Relaxed structures from a DFT study of Os on Hf's site in HfO2 (P21/c)

They can include metastable forms, forms that only their symmetry keeps from distorting, and reference structures, such as a clean host or a free molecule. Many lattices were held, and may come from another functional. Learned potentials proposed many of the starting structures, and made any amorphous part.

A supercell with the defect (47 Hf, 96 O and 1 Os atoms, charge -2), relaxed in r2SCAN:
144
Lattice="-4.2489 10.3633 -5.2169 4.2489 10.3633 5.2169 11.0918 -5.1816 -5.2374" pbc="T T T"
Os 7.844 5.303 -8.59
O 6.09 6.536 -7.922
O 6.651 3.75 -7.692
O 6.663 9.06 -7.732
O 8.497 0.876 -7.055
O 3.368 6.035 -7.023
O 8.491 11.273 -7.048
O 8.554 6.246 -6.897
Hf 5.141 4.981 -6.778
Hf 5.08 10.157 -6.762
Hf 7.302 2.335 -6.312
Hf 2.206 7.544 -6.322
Hf 7.259 7.617 -6.313
O -1.151 8.587 -6.086
O 8.963 -1.654 -6.021
O 3.919 3.476 -6.025
O 8.998 3.453 -6.037
O 3.924 8.63 -6.036
O 8.986 8.729 -5.992
O 10.674 -3.75 -5.543
O 10.843 1.269 -5.355
O 10.851 6.449 -5.353
O 5.742 11.639 -5.351
O 5.733 1.253 -5.337
O 0.647 6.407 -5.349
O 5.729 6.449 -5.322
O 0.622 11.609 -5.336
O 10.852 11.641 -5.346
O 6.233 3.937 -5.104
O 1.151 9.098 -5.138
O 6.207 9.139 -5.107
O 8.057 1.708 -4.412
O 2.933 6.901 -4.406
O 8.013 6.953 -4.38
O -2.218 12.063 -4.372
O 2.939 12.081 -4.421
O 8.07 12.097 -4.431
Hf 9.81 -2.417 -4.159
Hf 9.772 2.82 -4.157
Hf -0.407 7.956 -4.162
Hf 9.764 7.991 -4.155
Hf 9.82 13.227 -4.157
Hf 4.666 2.816 -4.143
Hf 4.653 7.991 -4.13
Hf -0.532 13.134 -4.122
Hf 4.651 13.171 -4.147
Hf 6.882 0.2 -3.702
Hf 11.981 0.234 -3.718
Hf 1.763 5.379 -3.687
Hf 6.869 5.414 -3.703
Hf 11.967 5.4 -3.738
Hf 1.744 10.568 -3.702
Hf 6.891 10.605 -3.713
Hf 11.992 10.587 -3.721
Hf 6.882 15.764 -3.702
O -1.51 9.446 -3.522
O 8.591 -0.883 -3.418
O 3.476 4.299 -3.402
O 8.586 4.321 -3.432
O 3.49 9.506 -3.433
O 8.586 9.499 -3.411
O 3.467 14.674 -3.429
O 8.588 14.672 -3.417
O 5.309 1.335 -2.73
O 10.412 1.346 -2.74
O 0.2 6.496 -2.723
O 5.291 6.516 -2.715
O 10.39 6.511 -2.745
O 0.193 11.688 -2.728
O 5.315 11.703 -2.744
O 10.414 11.67 -2.743
O 5.301 16.876 -2.736
O 5.802 -1.344 -2.515
O 0.674 3.823 -2.487
O 5.787 3.85 -2.496
O 10.9 3.852 -2.519
O 0.753 9.013 -2.519
O 5.796 9.028 -2.503
O 10.9 9.02 -2.52
O 0.661 14.207 -2.488
O 5.781 14.212 -2.506
O 2.512 0.852 -1.816
O 7.609 0.865 -1.804
O 2.503 6.046 -1.795
O 7.604 6.039 -1.795
O 12.697 6.057 -1.846
O 2.518 11.245 -1.82
O 7.621 11.241 -1.81
O 2.486 16.405 -1.803
Hf -1 10.136 -1.634
Hf 4.227 -0.225 -1.529
Hf -0.883 4.948 -1.512
Hf 4.211 4.948 -1.503
Hf 9.336 4.971 -1.538
Hf 9.338 10.142 -1.541
Hf 4.228 10.153 -1.539
Hf -0.89 15.345 -1.513
Hf 4.203 15.323 -1.533
Hf 6.425 2.376 -1.085
Hf 11.568 2.392 -1.097
Hf 1.32 7.573 -1.096
Hf 6.429 7.552 -1.09
Hf 11.557 7.559 -1.103
Hf 1.31 12.722 -1.091
Hf 6.456 12.754 -1.098
Hf 1.322 17.965 -1.074
Hf 1.307 2.309 -1.04
O 3.026 3.452 -0.785
O 8.157 3.458 -0.823
O 13.26 3.504 -0.812
O 3.057 8.647 -0.815
O 8.15 8.635 -0.821
O 3.043 13.82 -0.809
O 4.861 6.432 -0.108
O 9.973 6.442 -0.13
O 4.889 11.62 -0.144
O 5.35 3.916 0.113
O 10.468 3.937 0.1
O 0.247 3.954 0.12
O 0.232 9.104 0.094
O 5.363 9.104 0.103
O 10.457 9.11 0.096
O 0.251 14.299 0.112
O 5.363 14.276 0.113
O 0.248 19.524 0.102
O 2.07 6.916 0.802
O 7.173 6.901 0.807
O 12.282 6.908 0.791
O 2.082 12.071 0.793
O 7.197 12.089 0.792
O 2.087 17.255 0.792
Hf 3.783 8.006 1.093
Hf 8.902 7.982 1.073
Hf 3.797 13.162 1.084
Hf 5.984 5.392 1.526
Hf 6.02 10.58 1.5
O 2.607 4.332 1.818
O 2.602 9.497 1.799
O 7.746 9.502 1.777
O 2.612 14.657 1.806
O 4.464 11.671 2.437
O 4.434 6.534 2.499
O 4.932 9.04 2.706
Hf 3.368 10.189 3.711
